Calculated properties

Cd$_3$SrF$_8$ (space group No. 221) / PBEsol / calculated electronic band gap 3.38 eV